Compound & Symmetry & System & Method & Remark & Result \\
\hline
beta-Si3N4 & P63/m & C on Si's site next to C on Si's site, net spin 0 μB at charge 0 and 1 μB at charge -1, in a metastable form at charge 0 & HISS & one charge is never the lowest (negative U); the pair isn't bound at some charges & ΔQ (0/-1) 0.94 amu^½ Å; largest single-atom relaxation between charge states 0 and -1 0.12 Å \\
baddeleyite-type HfO2 & - & complex of lanthanum substituting for hafnium and sulfur substituting for oxygen, charge 0, spin 1/2, on the O site with 3 Hf at a mean 2.08 Å, about C1 symmetry, nucleus: La with 6 O at 2.24 to 2.45 Å and 1 S at 2.94 Å, part of the defect, 2.94 Å from the atom with the most spin & DD-PBE0 on HSE06 geometries & this charge is never the stable one & site spin magnetisation (Voronoi-cell integration) 0.025 electrons \\
gas-phase dissociative ionization e⁻ + VCl3(SMe) → VCl2(SMe)⁺ (rearranged) + Cl + 2 e⁻ & - & - & CCSD(T)//ωB97X-D3(BJ) & not checked against measurements; some of this molecule's thresholds have a large triples correction & minimum energy thermochemically required for the reaction at 0 K 11.85 eV \\
amorphous indium gallium zinc oxide with an atomic ratio of In:Ga:Zn = 1:1:2 & - & O atom (bonded to 2 In, 1 Ga and 1 Zn; 3.38 Å from the defect) at an O vacancy (charge +2; the missing O was bonded to 2 In and 2 Zn; nearest metals Zn at 1.8 Å, In at 2.3 Å, In at 2.3 Å, Zn at 2.8 Å and Ga at 3.3 Å) & LAK on r2SCAN geometries & such values missed their lab check; a learned potential made the glass & nuclear quadrupole coupling constant C_Q of ¹⁷O -2.13 MHz \\
Cl-covered Ge(110) & - & neutral Te atom on Ge's site, 1.36 nm² cell & HSE06-D3(BJ)//r2SCAN+rVV10 & r2SCAN+rVV10 missed its lab check; includes the strain of a crowded layer & segregation energy from the 6th layer to the outermost layer, negative when segregation is favoured -1.83 eV; segregation energy, 6th atomic layer → 3rd atomic layer (negative = favourable) -0.61 eV; ΔE_seg (L6 → L4), <0 favourable -0.12 eV \\
uncovered amorphous InGaZnO4 & - & band of the Ga-C stretch of CH3 bonded to Ga (one mode per cell) at the reacting site before the step AlMe2* → AlMe* + Me* (earlier: AlMe3 monomer dissociates at its bond to Me), A_cell = 1.2 nm² & PBEsol & not checked against measurements; one small patch, and a learned potential made the glass & infrared intensity I⊥ (per cell, field perpendicular to the surface plane) 4.3 km/mol \\
bixbyite In2O3 & - & complex of fluorine substituting for oxygen and zinc substituting for indium, charge +1, spin 1/2, on the In site with 6 O at a mean 2.19 Å, about C1 symmetry, nucleus: In with 6 O at 2.12 to 2.39 Å, 4.78 Å from the atom with the most spin & HSE06 & - & ¹¹⁵In nuclear quadrupole coupling constant -113 MHz; η_EFG 0.17; site spin magnetisation (Voronoi-cell integration) -0.003 electrons; atomic s spin population ρs (PAW sphere) -0.006 electrons; l = 1 component of the spin population in the atom's PAW sphere -0.004 electrons; d-projected spin magnetization within the atom's PAW sphere 0.005 electrons \\
amorphous In-Ga-Zn oxide (In:Ga:Zn = 1:3:6) & - & O atom (bonded to 1 In, 1 Ga and 2 Zn; 2.60 Å from the defect) at an O vacancy (charge +2; the missing O was bonded to 1 In and 3 Zn; nearest metals Zn at 2.0 Å, Zn at 2.0 Å, In at 2.4 Å, Zn at 2.5 Å and Zn at 2.9 Å) & HSE06 on r2SCAN geometries & such values missed their lab check; a learned potential made the glass & nuclear quadrupole coupling constant C_Q of ¹⁷O -2.30 MHz \\
bare monoclinic ZrO2(001) & - & ordered monolayer of the sulfonic acid C10H5F17O3S (R-SO3H → RSO3* + H*, R = 1H,1H,2H,2H-perfluorodecyl, H* on a surface anion), 2.48 molecules per nm², 2 per cell & optB88-vdW on rev-vdW-DF2 geometries & this kind of calculation missed its lab check; such changes were mostly too negative; the surface may rebuild to a lower form; includes a rearrangement of the surface & WF shift vs. uncoated substrate (flat-band vacuum-level step) -0.24 eV \\
decomposition of surface-bound CHCHCHCHCH to surface-bound CHCHCHCHC and hydrogen adatom on Pt(111) & - & - & optB88-vdW//rev-vdW-DF2 & not checked against measurements & energy change of the surface reaction, each species adsorbed on its own 0.00 eV \\
amorphous indium gallium zinc oxide with an atomic ratio of In:Ga:Zn = 1:1:4 & - & O atom (bonded to 4 Zn; 3.41 Å from the defect) at an O vacancy with one H 2.1 Å away (charge -1; as H on metal; the missing O was bonded to 1 Ga and 2 Zn; the metals nearest to the vacant site are Ga at 1.5 Å, Zn at 1.6 Å, Zn at 1.9 Å, Ga at 3.3 Å and Zn at 3.4 Å) & LAK on r2SCAN geometries & such values missed their lab check; a learned potential made the glass; it may ionize in a larger cell; metals trap two of the electrons, and in HSE06 such forms are almost never as stable as charge +1 & nuclear quadrupole coupling constant C_Q of ¹⁷O 1.51 MHz \\
Mo & Im-3m & solute Ge on the (110) surface, unreconstructed, with the step along [1-11], on the vicinal (5 4 -1) surface with terraces 11.5 Å wide, one Ge per 8.1 Å of step, with Ge in place of a step-edge Mo atom & PBEsol & - & vertical distance above the unrelaxed step edge -0.06 Å; lateral position relative to the bulk-terminated step edge (lower-terrace side positive) -0.04 Å; minimum Ge-Mo distance 2.68 Å \\
Ge-Si bond breaking by H2O, with assistance from H3PO4, in the water-solvated GeH3-SiH3 cluster model of SiGe & - & with 3 extra water molecules treated explicitly, 1 mol L⁻¹ etchant, direct pathway involving no adduct & PBE0-D3(BJ)/SMD//B3LYP-D4 & this method missed its lab check & ΔG of the reactant complex vs. separated reactants (25 °C) 26.2 kJ/mol; Gibbs free energy of the transition state (Ge–O formation, Ge–Si cleavage, 2 H transfers) relative to the separated reactants at 25 °C 185.2 kJ/mol; relative Gibbs energy of the post-reaction complex (25 °C, separated reactants as zero) 36.9 kJ/mol \\
MgO & - & oxygen self-interstitial, net magnetization 1 μB (q = +1), 0 μB (q = 0) & DD-r2SCAN & such values missed their lab check & 0 K emission peak width (FWHM) for capture of a CBM electron by the +1 charge state 0.72 eV \\
C_O-F complex near the a-SiO2/a-InGaZnO4 interface & - & in the amorphous InGaZnO4, 4.0 Å away from interface 1 & HSE06 & one site in one model & M_tot (spin) for charge state +3 0.00 Bohr magnetons \\
the gas-phase oxidative addition Rh(hfac)(CO) + CH3OH → RhH(CH3O)(hfac)(CO) & - & hfac: hexafluoroacetylacetonate & ωB97X-D3(BJ) & - & Δ‡S at 298 K and 1 bar (singlet PES, referenced to separated reactants) -174.2 J/(mol K); ZPE correction to the singlet barrier height measured from the isolated reactants -4.6 kJ/mol \\
gallium zinc oxide (amorphous, 1 Ga per 2 Zn) & - & O atom (bonded to 2 Ga and 1 Zn; 1.77 Å from the defect) at interstitial H (charge -1; as a hydroxyl; nearest metals Zn at 2.4 Å, Ga at 2.6 Å, Zn at 2.6 Å, Ga at 2.6 Å and Zn at 3.0 Å) & r2SCAN & not checked against measurements; a learned potential made the glass; metals trap two of the electrons, and in HSE06 such forms are almost never as stable as charge +1; without the cell's charged background, about 0.2 eV higher per unit of positive charge; with the core hole its sign may differ & initial-state O 1s core-level binding energy shift relative to the O average in the defect-free film 0.29 eV; defect-induced initial-state shift in the O 1s binding energy of the same atom 0.16 eV \\
the gas-phase dissociative electron attachment e⁻ + Se(NHMe)(NEtMe) → Se(NEtMe)⁻ + NHMe & - & - & ωB97M-V//ωB97X-D3(BJ) & not checked against measurements & minimum energy thermochemically required for the reaction at 0 K 0.55 eV \\
amorphous In-Zn oxide (In:Zn = 1:3) & - & In atom (with a share of the trapped electrons; neighbours O at 2.14, 2.20, 2.21 and 2.38 Å; nearest metal Zn at 2.81 Å; 1.89 Å from the defect) at an O vacancy with one H 2.2 Å away (charge -1; as H on metal; the missing O was bonded to 1 In and 3 Zn; the metals nearest to the vacant site are Zn at 1.6 Å, In at 1.9 Å, Zn at 2.1 Å, Zn at 2.2 Å and Zn at 3.2 Å) & r2SCAN & such values missed their lab check, which had only other elements; a learned potential made the glass; the structure isn't a minimum in HSE06; it may ionize in a larger cell; metals trap two of the electrons, and in HSE06 such forms are almost never as stable as charge +1 & C_Q (e²qQ/h) of ¹¹⁵In -231 MHz; quadrupolar asymmetry 0.03 \\
amorphous indium gallium zinc oxide with an atomic ratio of In:Ga:Zn = 1:2:1 & - & Zn atom (with a share of the trapped electrons; neighbours O at 1.94, 1.97 and 2.00 Å; nearest metal Ga at 2.51 Å; 1.54 Å from the defect) at an O vacancy (charge 0; the missing O was bonded to 2 In and 1 Ga; nearest metals Zn at 1.5 Å, Ga at 1.8 Å, In at 2.2 Å, In at 2.4 Å and In at 3.7 Å) & r2SCAN & not checked against measurements; a learned potential made the glass; with the core hole its sign may differ & initial-state Zn 1s core-level binding energy shift relative to the Zn average in the defect-free film 1.05 eV; defect-induced initial-state shift in the Zn 1s binding energy of the same atom 1.11 eV \\
α-cristobalite SiO2(101) with 4.9 single silanols per nm² & - & C atom (in C6H17N2OZr; bonded to 3 H and N; C-N 1.44 Å) of the adsorbed product of the step O-Zr(NEtMe)3* + H2O → O-Zr(NEtMe)2(OH)* + HNEtMe (earlier: Zr(NEtMe)4 binds at O-H and loses NEtMe as HNEtMe), coverage 0.61 per nm² & HSE06 ΔSCF on r2SCAN+rVV10 geometries & not checked against measurements; the product may have lower forms & core-electron binding-energy shift, C 1s, relative to C bonded to 3 H and N in Zr(NEtMe)4 gas, averaged over 4 such sites -0.10 eV \\
amorphous In-Ga-Zn oxide (In:Ga:Zn = 3:2:1) & - & Ga atom (bonded to 4 O at 1.84 to 1.86 Å), defect-free, quenched sample 4 & r2SCAN with semicore states & such values missed their lab check; a learned potential made the glass & ⁷¹Ga quadrupole coupling C_Q (eQV_zz/h) -11.5 MHz \\
rutile TiO2 & P4_2/mnm & rhodium substituting for titanium, 0 charge state, S = 1/2, approximate C2h symmetry & HSE06 & - & summed spin population Σρ(O) 0.35 electrons; summed spin population Σρ(Rh) 0.67 electrons; summed spin population Σρ(Ti) -0.02 electrons \\
the gas-phase ligand exchange Al(CH3)2Cl + SiF4 → Al(CH3)ClF + SiF3CH3 & - & - & transition-state theory with Eckart tunneling on PBE0-D3(BJ)//ωB97X-D3(BJ) & not checked against measurements & log10 k_HPL at 100 °C (k in cm³/molecule/s) -20.7; log10 k_HPL at 200 °C (k in cm³/molecule/s) -19.5; log10 k_HPL at 300 °C (k in cm³/molecule/s) -18.7; log10 k_HPL at 400 °C (k in cm³/molecule/s) -18.0 \\
hydroxylated (0001) surface of α-Al2O3 with a bridging OH density of 15.3 nm⁻² & - & reaction (O)2AlMe* + H2O → (O)2Al(OH)* + CH4 (co-reactant's ligand exchange; following O-H* + AlMe3 → O-AlMe2* + CH4 and then O-H* + O-AlMe2* → (O)2AlMe* + CH4; the grafted Al is bonded to two O and one OH of the surface), lateral cell area of 1.37 nm² & rev-vdW-DF2//r2SCAN+rVV10 & r2SCAN+rVV10 missed its lab check on barriers & activation barrier relative to the adsorbed state 1.14 eV; ΔETS with reactants at infinite separation as reference 0.50 eV; Ea,rev (from adsorbed products) 2.13 eV \\
polar orthorhombic (Pca21) Hf0.5Zr0.5O2 with Y on 6.25% of the cation sites and Cl on 3.12% of the anion sites & - & stress-free, one quasi-random Hf15Zr15Y2O62Cl2 cell & r2SCAN & not checked against measurements & unit-cell parameter a 5.314 Å; b-axis lattice parameter 5.105 Å; c 5.120 Å \\
(110) ZnF2 surface & - & ligand transfer F* + AlCl(CH3)2 → Cl* + AlF(CH3)2, which hands Cl to a top Zn atom (originally bonded to 5 F; already with 1 Cl in place of as many F), A = 1.65 nm² per surface cell & HSE06-D3(BJ)//r2SCAN+rVV10 & not checked against measurements & reaction energy from the separated reactants to the separated products, in the surface's lowest form found -0.53 eV \\
4H-SiC & - & complex of antisite silicon on the carbon sublattice and vanadium substituting for silicon, 4H polytype, charge 0, spin 1/2, on the quasi-cubic site of C and the quasi-cubic site of Si, about C1 symmetry, nucleus: C with 3 Si at 1.85 to 1.86 Å and 1 V at 1.99 Å, 1.99 Å from the atom with the most spin & HSE06 & - & isotropic ¹³C hyperfine coupling constant -13.2 MHz; ¹³C anisotropic hyperfine parameter b (A∥ = a + 2b) 2.74 MHz; site spin magnetisation (Voronoi-cell integration) 0.012 electrons; atomic s spin population ρs (PAW sphere) -0.002 electrons; l = 1 component of the spin population in the atom's PAW sphere -0.002 electrons \\
aqueous [Ag(C3H3N2)2]⁻ ion & - & linear, singlet, ligand bound by 2 ring N; ligand, in any protonation state: pyrazole & ωB97M-V/SMD//B3LYP-D4 with no outer waters & - & intrinsic atomic orbital (IAO) charge of the Ag atom 0.60 e; mean intrinsic atomic orbital charge per pyrazole ligand -0.80 e \\
cubic Y2O3 & Ia-3 & Cu on Y's site, charge 0, spin 1, on the Y site with 6 O at a mean 2.28 Å, about S6 symmetry, nucleus: O with 1 Cu at 2.13 Å and 3 Y at 2.28 to 2.32 Å, 2.13 Å from the atom with the most spin, mean of 6 alike & DD-PBE0 on HSE06 geometries & - & Fermi contact hyperfine coupling a_iso of ¹⁷O -22.5 MHz; A_dip(¹⁷O) (A∥ = A_iso + 2A_dip) -13.7 MHz; CQ(¹⁷O) -4.86 MHz; site spin magnetisation (Voronoi-cell integration) 0.163 electrons \\
short-circuited W(110)/Pca2_1-Hf0.5Zr0.5O2(001)/W(110) heterostructure & - & 8 cation planes thick, ordered alloy, bcc W strained to fit the film, abrupt single-domain model, polarization counted from cubic fluorite, with Ti in place of the metal of the electrode's first plane at its top interface, polarized toward the top interface, at the interface that the polarization points toward & r2SCAN+rVV10 & not checked against measurements; the film reconstructed here & number of contacts from film Hf to electrode Ti, normalized by interface area 12.6 per nm²; minimum Hf(film)–Ti(electrode) interatomic distance d_min 3.01 Å; mean contact distance d(Hf_film–Ti_electrode) 3.22 Å \\
oxidative attack of H2SO5 on the Si–Si bond of SiH2(SiH3)–SiH3 (a cluster representing silicon) in water & - & extra explicit H2O: 3, etchant: 1 M and preassociated, oxidation: single-step & ωB97M-V/C-PCM//B3LYP-D4 & this method missed its lab check; another saddle is lower in this method & log10 of the pseudo-first-order Eyring rate constant per bond in s⁻¹ at 25 °C and 1 mol/L preassociated etchant -13.9 \\